TaPtS2Se2 (Cm), ultrathin sheet, 4 monolayers by DFT (LDA) (remark: doubtful) -> work function 5.01 eV
Ru2Si (Pnma), Ag atom occupying a Si lattice site, 1 out of 8 by revTPSS -> density of states within about 0.4 eV of the Fermi level 0.899 states/eV per atom
YInSe2 (R-3m), neutral Se-site vacancy, 28-atom supercell by B3PW91 -> calculated widest gap near the Fermi level 1.617 eV, calculated gap between filled and empty levels 1.617 eV
indium monotelluride (InTe), ultrathin sheet by HISS -> electron affinity 3.66 eV
ordered Sr1.75Ca0.25Ni (P1) by DFT-PBEsol -> density of states within about 0.4 eV of the Fermi level 0.929 states/eV per atom, energy of mixing from Ca2Ni and Sr2Ni in the C2/m structure 3.041 meV/atom
Ag2Si4Bi5As (P1) by DFT-r2SCAN -> mean distance from Bi to its 4 nearest neighbours 2.756 Å
InGa2N2As (P3m1), neutral Ga-site vacancy (next to 4 N), 48-atom host supercell, chemical potentials taken from the elemental phases by DFT (LDA) (remark: doubtful: it includes the strain energy of another functional's geometry) -> formation energy 3.71 eV
CsKIn2Pb2 (P4mm), neutral interstitial Cs, 24-atom host supercell, chemical potentials taken from the elemental phases by DFT-HSE06 (remark: doubtful: it includes the strain energy of another functional's geometry) -> formation energy 0.96 eV
(110) Ta2CN surface (Cmc21), 4.1 Å thin film by DFT-r2SCAN -> surface energy 2.81 J/m²
(11-20) Ca4Mg3 surface (R-3), 14.9 Å thin film by DFT-r2SCAN -> work function 2.84 eV
(110) Y4IrAg3 surface (P4/mmm), 9.9 Å thin film by r2SCAN+rVV10 -> surface energy 1.23 J/m²
bcc tungsten, Gd on a lattice site, 1 out of 32 by HSE03 (remark: doubtful) -> density of states within about 0.4 eV of the Fermi level 0.318 states/eV per atom
Nb6WCN6 (P3m1), Ta atom occupying a Nb lattice site (site 2 of 6), with 5.56% tantalum by DFT-r2SCAN -> lattice constant a 2.947 Å, lattice constant c 20.12 Å, mean distance from the doped site to its 6 nearest neighbours 2.218 Å, change in volume per atom -0.021 %
La4SbAs2Te (P2/m), neutral La vacancy (next to 3 As, 1 Sb and 2 Te), 32-atom cell, from the pure elements by r2SCAN+D3(BJ) -> formation energy 4.19 eV
BaPtGe3 (I4mm), Cu substituting for Pt, 1 in 5 by DFT-HSE06 -> substitution energy 1.74 eV
(010) Ca6S5 surface (C2/m), 11.9 Å thin film by SOGGA -> surface energy 0.98 J/m²
Sc4PtAu2Zn (R-3m), Ga atom occupying a Pt lattice site, 1 out of 4 by OFR2 (remark: doubtful: it includes the strain energy of another functional's geometry) -> substitution energy 1.39 eV
SrTiO3 (Imma), Sb substituting for Ti, 1 in 6 by DFT-PBEsol -> substitution energy 6.18 eV
Zr6RuIn (R-3), neutral In interstitial, 32-atom cell by rMS-RPBEl -> density of states within about 0.4 eV of the Fermi level 0.978 states/eV per atom
(10-11) Ir3Sn4 surface (R-3m), 10.7 Å thin film by rev-vdW-DF2 (remark: doubtful: it includes the strain energy of another functional's geometry) -> surface energy 1.13 J/m²
Sr2In3GaS8 (P222) by DFT-HSE06 -> density 3.889 g/cm³, mean distance to the nearest neighbour 2.509 Å, lattice constant a 6.362 Å, lattice constant b 7.489 Å, lattice constant c 7.580 Å, mean distance from In to its 4 nearest neighbours 2.468 Å
Pd2CoCuIn8 (I4/mmm) by DFT (LDA) -> calculated band gap 0.00 eV
Bi5SbS2Te7 (Cm), ultrathin sheet, 2 monolayers by r2SCAN+D3(BJ) -> ionization energy 5.39 eV
W2TiMoSe8 (Pmm2), neutral Se-site vacancy (next to 2 Ti and 1 W), 24-atom supercell by vdW-DF-cx (remark: doubtful: the average over energy may be far from the value at the Fermi level itself, and can even change the other way) -> density of states within about 0.4 eV of the Fermi level 0.174 states/eV per atom
ordered Cd0.125Zn0.875O (Pmm2), neutral O-site vacancy (site 2 of 5), 32-atom host supercell, chemical potentials taken from the elemental phases by TM (remark: doubtful: it includes the strain energy of another functional's geometry) -> formation energy 3.59 eV
Ti3Cu6Al (Amm2) by GAM -> density of states within about 0.4 eV of the Fermi level 0.701 states/eV per atom, spin polarisation near the Fermi level 0.25 %, largest spin moment on one atom 0.329 μB
VCoPtPd (I-4m2), neutral Pt-on-Pd antisite defect, 32-atom supercell by optB88-vdW (remark: doubtful) -> density of states within about 0.4 eV of the Fermi level 1.085 states/eV per atom, spin polarisation near the Fermi level -41.35 %, net spin moment of the cell 3.632 μB, largest spin moment on one atom 1.153 μB
(110) ordered Ta0.375Nb0.625 surface (P4/mmm), 6.9 Å thin film by DFT-r2SCAN -> mean distance to the nearest neighbour 2.782 Å, distance between the film's outermost nuclei 4.641 Å, shortest distance between two atoms 2.733 Å
PtPd3Ni4 (I4/mmm) by DFT-r2SCAN -> magnetic moment 0.63 μB per atom
Ca6Pd2Ge (P31m), neutral C interstitial, 27-atom cell, from the pure elements by DFT-r2SCAN (remark: doubtful: it includes the strain energy of another functional's geometry) -> formation energy 0.62 eV
Ru2Rh2Co3 (R3m) by PET-OMat-S (machine-learned potential) -> formation energy 0.11 eV per atom
Ga3Al2NP4, (010) film, about 8 Å thick (on the ordered crystal's own axes), with Sb for the outermost P by DFT-r2SCAN -> electron affinity 3.79 eV